{"compound": "Sn-doped monoclinic HfO2 (P21/c) with 12.5% of cation sites substituted", "system": "cell and ions relaxed to zero stress, single Hf28Sn4O64 SQS cell", "method": "DFT (LDA)", "remark": "not checked against measurements", "shortest lattice parameter of the pseudocubic cell [Å]": 5.051, "second-longest pseudocubic lattice parameter [Å]": 5.134, "longest cell edge in the pseudocubic setting [Å]": 5.227}
{"compound": "bare amorphous InGaZnO4 substrate", "system": "C atom (in C2H3O2; bonded to 2 O and C) of reacted acetic acid (split into C2H3O2 (on In and Zn) and H (on O)), areal coverage of 0.86 per square nanometer", "method": "r²SCAN on r²SCAN+rVV10 geometries", "remark": "one small patch, and a learned potential made the glass; other products may be lower", "ground-state Bader charge of C [e]": 1.65}
{"compound": "[RuF3(OH)2(H2O)]²⁻ anion in water", "system": "doublet state, octahedral geometry", "method": "B3LYP-D4/C-PCM with no outer waters", "d_min(Ru–F) [Å]": 2.049, "length of the longest ruthenium–fluorine bond [Å]": 2.060, "Ru–OH distance [Å]": 1.994, "Ru–OH₂ distance [Å]": 2.161}
{"compound": "a Si dangling bond (backed by two Si and one O) near the interface of HfO2/SiO2 on Si(001)", "system": "0.5 Å into the Si from interface 4, the lower (001) face of Si against SiO2, total charge 0, reaction: among the atoms of Si-H + HF, a step that breaks Si-H, O-H and Hf-F and forms Si-F, Hf-H and H-H", "method": "DFT (r2SCAN)", "remark": "one path at one site in one model; the start differs between HSE06 and r2SCAN; not checked against measurements", "E_rel of the initial state (ref. charge-neutral passivated site alone and free HF) [eV]": -0.58}
{"compound": "a free-standing (100) film of 12 cation layers cut from polar orthorhombic (Pca21) Hf0.5Zr0.5O2", "system": "polar axis c, Hf and Zr in alternate planes, bare", "method": "r²SCAN+rVV10", "remark": "not checked against measurements", "interplanar spacing of cation planes 1 and 2, indexed from the surface the polarization points toward [Å]": 2.653, "interplanar spacing of cation planes 2 and 3, indexed from the surface the polarization points toward [Å]": 2.644, "interplanar spacing of cation planes 3 and 4, indexed from the surface the polarization points toward [Å]": 2.633, "interplanar spacing of cation planes 4 and 5, indexed from the surface the polarization points toward [Å]": 2.628, "interplanar spacing of cation planes 5 and 6, indexed from the surface the polarization points toward [Å]": 2.626, "interplanar spacing of cation planes 6 and 7, indexed from the surface the polarization points toward [Å]": 2.626}
{"compound": "formation of the Te(SiH3)⁺/Cl⁻ ion pair in electron collisions with free Te(SiH3)Cl molecules", "method": "PBE0-D3(BJ)//ωB97X-D3(BJ)", "remark": "not checked against measurements", "reaction threshold energy from thermochemistry at 0 K [eV]": 7.53}
{"compound": "cubic cobalt monoaluminide (CoAl)", "space_group": "No. 221", "system": "free-standing 0.41 nm thick (111) film, 5 atomic layers, symmetric Al termination", "method": "RPBE on rescaled PBEsol geometries", "remark": "this method missed its lab check on elements' work functions", "work function [eV]": 4.48}
{"compound": "gaseous NH", "system": "name: imidogen", "method": "r²SCAN-D4//ωB97X-D3(BJ)", "remark": "not checked against measurements", "first vertical ionization energy [eV]": 13.68, "EA_v [eV]": 0.30, "adiabatic electron affinity (EA_a) [eV]": 0.30, "VDE of the anion [eV]": 0.30}
{"compound": "InMe3 adsorbed on diamond(100)-(2×1), with one H on each dimer atom", "system": "undissociated, 0.99 molecules/nm²", "method": "HSE06-D3//r²SCAN+rVV10", "remark": "not checked against measurements", "energy of adsorption, negative when adsorption is favorable [eV]": -0.55}
{"compound": "Cu2O(100) surface bearing 5.6 bridging OH groups per nm², representing the native oxide of copper", "system": "reaction Hf(NMe2)4 → Hf(NMe2)3* + NMe2* (Hf(NMe2)4 = tetrakis(dimethylamido)hafnium) at a full inhibitor layer of butylphosphonic acid (bound by BuPO3H2 + OH* → PC4H10O3* + H2O; 5.6 per nm²), 1.43 nm² supercell", "method": "optB88-vdW//r²SCAN+rVV10", "remark": "not checked against measurements; a surface atom is drawn up, over an unknown barrier; an inhibitor lifts off the surface, over an unknown barrier; from a constrained structure, not a true saddle; includes a rearrangement of the surface; its electronic state is in doubt", "ΔETS (vs. separated reactants) [eV]": 5.37, "energy barrier with respect to the adsorbed state [eV]": 6.12}
{"compound": "the reaction Ni(tmeda)* → Ni(CH3N(CH3)CH2CHN(CH3)CH3)* + H* on Ni-terminated δ-Ni2Si(100) (axes b < a < c)", "system": "tmeda: tetramethylethylenediamine", "method": "r²SCAN+rVV10//rev-vdW-DF2", "remark": "the same calculation in rev-vdW-DF2 missed its lab check; the barrier may be too low, as DFT didn't follow the whole path", "activation energy from the adsorbed reactant [eV]": 1.13}
{"compound": "orthorhombic LuCoC2", "space_group": "No. 38", "system": "r2SCAN-optimized geometry with lattice parameters a < b < c", "method": "LAK + Boltzmann transport with a constant mean free path", "remark": "the same calculation in r2SCAN missed its lab check; a component's sign depends on the scattering that is assumed; so anisotropic that a polycrystal's value can lie far from the mean", "low-field ordinary Hall constant at 295 K for a field applied along the a direction (positive if hole-like) [×10⁻¹⁰ m³/C]": 9.12, "ordinary Hall effect (OHE) coefficient in a weak b-axis magnetic field at 295 K (negative for electrons) [×10⁻¹⁰ m³/C]": 1.14, "ordinary weak-field Hall coefficient at 295 K with the field along the c axis (negative for electron-like carriers) [×10⁻¹⁰ m³/C]": -5.95, "ordinary ⟨RH⟩ (295 K, B → 0, orientation average) [×10⁻¹⁰ m³/C]": 1.44}
{"compound": "P substituting for Mo at the (211) twin boundary in C11b MoSi2", "system": "substituting for Mo 1.1 Å from the boundary plane, one solute atom per 0.85 nm²", "method": "DFT (r2SCAN)", "remark": "not checked against measurements; the solute relaxes over 1 Å off that site", "impurity segregation energy with respect to a substitutional lattice site in bulk MoSi2 (negative if bound) [eV]": -2.54}
{"compound": "alpha-aluminum(III) oxide", "system": "point defect N_{O}", "method": "hybrid DFT (HSE06)", "remark": "this charge state isn't settled", "nearest-neighbor N-O distance (charge state +5) [Å]": 1.25, "N displacement from the ideal lattice site, charge state +5 [Å]": 1.52, "nearest-neighbor N-O distance (charge state +4) [Å]": 1.35, "N displacement from the ideal lattice site, charge state +4 [Å]": 1.51, "nearest-neighbor N-Al distance (charge state 0) [Å]": 1.90, "N displacement from the ideal lattice site, charge state 0 [Å]": 0.04}
{"compound": "dissociation of adsorbed Hf(NH2)Cl3 into adsorbed Hf(NH2)Cl2 and Cl on the Hf/N-terminated HfN(100) surface", "method": "RPBE//rev-vdW-DF2", "remark": "this method puts whole depositions too far uphill; the program warned about an electronic state", "ΔrE for separately adsorbed species [eV]": 0.58}
{"compound": "amorphous SiO2 with 4.1 OH/nm²", "system": "reaction O-H* + Hf(OiPr)4 → O-Hf(OiPr)3* + iPrOH (Hf(OiPr)4 = tetraisopropoxohafnium) at a full inhibitor layer of acetic acid (bound by AcOH + OH* → C2H3O2* + H2O; 3.4 per nm²), at a gas pressure of 10 Pa, in a 1.45 nm² simulation cell", "method": "transition-state theory on r²SCAN+rVV10", "remark": "not checked against measurements; from a constrained structure, not a true saddle; one patch of a glass that a learned potential made; the separated products may be too high; the slab has a lower form; the true top may be higher; with estimated vibrations", "log10 of the net rate per site in s⁻¹ at 150 °C, ignoring competing reactions": 3.4, "log10 of the net rate per site in s⁻¹ at 250 °C, ignoring competing reactions": 2.0, "log10 of the net rate per site in s⁻¹ at 350 °C, ignoring competing reactions": 0.8}
{"compound": "gas-phase addition reaction of OsO4 with H2O giving OsO3(OH)2", "method": "transition-state theory with Eckart tunneling on PW6B95-D3(BJ)//ωB97X-D3(BJ)", "remark": "not checked against measurements; may be far slower at low pressure", "log10(k∞/cm³ molecule⁻¹ s⁻¹) at 100 °C": -28.8, "log10(k∞/cm³ molecule⁻¹ s⁻¹) at 200 °C": -25.4, "log10(k∞/cm³ molecule⁻¹ s⁻¹) at 300 °C": -23.2, "log10(k∞/cm³ molecule⁻¹ s⁻¹) at 400 °C": -21.6}
{"compound": "thermal ALD of RuSi on Ru/Si-terminated CsCl-type RuSi(110) from Ru(chd)(CO)3, then SiH3N(CH3)2", "system": "doses: 10 Pa for 2 s then 100 Pa for 10 s, with 5 s purges, chd: 1,3-cyclohexadiene", "method": "a mean-field microkinetic model on r²SCAN+rVV10//rev-vdW-DF2 (worse than guessing on published processes)", "remark": "this model missed its lab check; growth from the precursor alone may be false; the model has no sink for the precursor's carbon, so any that stays limits growth; no growth of RuSi, with solid C favoured; that may be false, as this functional puts deposition too far uphill", "net Ru gain per ALD cycle at a substrate temperature of 300 °C [atoms/nm²]": 0.00, "net Si gain per ALD cycle at a substrate temperature of 300 °C [atoms/nm²]": 0.00}
{"compound": "amorphous indium gallium zinc oxide with an atomic ratio of In:Ga:Zn = 3:1:1", "system": "O atom (bonded to 2 In, 1 Ga and 1 Zn; 3.89 Å from the defect) at interstitial H (charge +1; as a hydroxyl; nearest metals In at 2.4 Å, In at 2.5 Å, In at 2.6 Å, Ga at 3.1 Å and In at 3.1 Å)", "method": "LAK on r²SCAN geometries", "remark": "such values missed their lab check; a learned potential made the glass; the sign means little, as η is near 1", "¹⁷O C_Q [MHz]": -1.67}
{"compound": "SnO2 (P42/mnm) with F on 1.56% of the O sites (8.6×10²⁰ cm⁻³)", "system": "periodic array of neutral dopants, at the undoped r2SCAN lattice, no spin-orbit coupling", "method": "HSE06 on r²SCAN geometries", "remark": "this method missed its lab check", "EF − E_VBM [eV]": 3.841, "optical band gap widening [eV]": 1.179, "electron conductivity effective mass [m_e]": 0.356, "unscreened plasma energy ħω_p [eV]": 1.83}
{"compound": "Si2Cl6* → 2 SiCl3* on Si-terminated Mo3Si(110)", "method": "RPBE//rev-vdW-DF2", "remark": "only an estimate, as no saddle converged; the reactant is unbound in this method, so this means little", "activation energy from the adsorbed reactant [eV]": 0.69}
{"compound": "MgCp2 adsorbed on bare Mo(110)", "system": "coverage 0.89 per nm², intact", "method": "r²SCAN+rVV10", "remark": "partly dissociated, with a bond stretched by over 18%", "surface deformation energy [eV]": 0.73, "adsorbate distortion energy [eV]": 5.23, "adsorbate-slab interaction energy, excluding deformation energies [eV]": -8.74, "nonlocal dispersion contribution to the adsorption energy [eV]": -1.02}
{"compound": "wurtzite Al0.67Sc0.33N with 2.08% Ca and 2.08% Hf on the cation sublattice", "system": "unstressed single-domain crystal, disorder represented by a single Al30Sc16HfCaN48 quasirandom cell", "method": "DFT (LDA)", "remark": "not checked against measurements", "elastic tensor component C11 [GPa]": 299, "elastic tensor component C12 [GPa]": 158, "elastic tensor component C13 [GPa]": 141, "elastic tensor component C33 [GPa]": 176, "elastic tensor component C44 [GPa]": 101}
{"compound": "diamond-cubic germanium", "space_group": "No. 227", "system": "point defect Ag_{Ge}, spin-polarized, total moment 1 μB at charge state -2 and 0 μB at charge state -3", "method": "DD-r²SCAN", "remark": "one charge would lose its carrier to a band; such barriers missed their lab check, and real ones can be far lower", "classical barrier for electron capture at charge state -2 (configuration-coordinate diagram) [eV]": 0.05, "electron capture barrier from Marcus theory (initial charge state -2) [eV]": 0.05, "hole capture barrier from Marcus theory (initial charge state -3) [eV]": 1.44}
{"compound": "AlN(10-10) with 1 ML NH2 atop surface Al and 1 ML H atop surface N (one per site)", "system": "band of the N-C stretch of CH3 bonded to N (mixed with the C-C stretch of CH3 bonded to C; the 2nd highest in wavenumber of 3 such; one mode per cell) at the reacting site after the step N-H* + Hf(NEtMe)4 → N-Hf(NEtMe)3* + HNEtMe, cell area 0.9 nm²", "method": "r²SCAN+rVV10", "remark": "not checked against measurements; noisy force constants; the product may have lower forms", "out-of-plane IR intensity per cell [km/mol]": 4.1}
{"compound": "tetragonal lanthanum diiodide (LaI2)", "space_group": "No. 139", "system": "relaxed using the r2SCAN functional", "method": "r²SCAN + Boltzmann transport with a constant mean free path", "remark": "this method missed its lab check; without dispersion, so weakly bound layers or chains may lie too far apart; the mean Hall coefficient's sign depends on the scattering that is assumed; so anisotropic that a polycrystal's value can lie far from the mean; numerically unsure, as it hardly conducts in one direction", "low-field ordinary Hall constant at 295 K for a field applied along the a direction (positive if hole-like) [×10⁻¹⁰ m³/C]": 4.23, "ordinary weak-field Hall coefficient at 295 K with the field along the c axis (negative for electron-like carriers) [×10⁻¹⁰ m³/C]": 6.25, "ordinary ⟨RH⟩ (295 K, B → 0, orientation average) [×10⁻¹⁰ m³/C]": 4.90}
{"compound": "orthorhombic Nb5Ga13", "space_group": "No. 65", "system": "DFT-r2SCAN optimised structure, c0 < a0 < b0", "method": "r²SCAN + spin-orbit coupling + Boltzmann transport with a constant mean free path", "remark": "the same calculation in r2SCAN missed its lab check; so anisotropic that a polycrystal's value can lie far from the mean", "low-field ordinary Hall constant at 295 K for a field applied along the a direction (positive if hole-like) [×10⁻¹⁰ m³/C]": 6.79, "ordinary Hall effect (OHE) coefficient in a weak b-axis magnetic field at 295 K (negative for electrons) [×10⁻¹⁰ m³/C]": 7.75, "ordinary weak-field Hall coefficient at 295 K with the field along the c axis (negative for electron-like carriers) [×10⁻¹⁰ m³/C]": 8.05, "ordinary ⟨RH⟩ (295 K, B → 0, orientation average) [×10⁻¹⁰ m³/C]": 7.53}
{"compound": "1.0×10²¹ cm⁻³ N-doped SiC (polytype 4H, P63mc, Si-site dopant fraction 2.08%)", "system": "neutral dopant in a periodic supercell, hexagonal site with 4 C neighbors, undoped r2SCAN lattice parameters, 3m site symmetry, without SOC", "method": "DFT (r2SCAN)", "remark": "not checked against measurements; another form is close in energy, and other methods may prefer it", "supercell magnetic moment per dopant atom [Bohr magnetons]": 1, "magnetisation projected onto the N atom [Bohr magnetons]": 0.22, "spin magnetic moment on the atoms coordinating N [Bohr magnetons]": 0.28}
{"compound": "gaseous Ir(acac)(C2H4)⁻", "system": "anion of: (acetylacetonato)(ethylene)iridium", "method": "ωB97M-V//ωB97X-D3(BJ)", "multiplicity of the electronic ground state": 2}
{"compound": "gas-phase dissociative electron attachment e⁻ + SeMeCl → SeMe + Cl⁻", "method": "r²SCAN-D4//ωB97X-D3(BJ)", "remark": "not checked against measurements", "reaction threshold energy from thermochemistry at 0 K [eV]": -0.93}
{"compound": "OH-terminated monoclinic ZrO2(-111) (4.5 bridging OH nm⁻²)", "system": "band of the bend of OH bonded to two Zr (the higher in wavenumber of 2 such; 5 modes per cell) at the reacting site before the step O-H* + HfCl4 → O-HfCl3* + HCl, cell area 1.3 nm²", "method": "DFT (PBEsol)", "remark": "not checked against measurements; rough, from few k-points", "infrared intensity per cell, sum of the two in-plane polarizations [km/mol]": 680}
{"compound": "HfO2:Ca (Pca2₁, 3.12% cation-site substitution, 1.56% of O sites vacant for charge balance)", "system": "on a (001) polar-phase template at -1% epitaxial strain, in its own energetically favored orientation, one Hf31CaO63 quasirandom configuration", "method": "r²SCAN+rVV10", "remark": "not checked against measurements", "shortest lattice parameter of the pseudocubic cell [Å]": 4.971, "second-longest pseudocubic lattice parameter [Å]": 5.096, "longest cell edge in the pseudocubic setting [Å]": 5.183}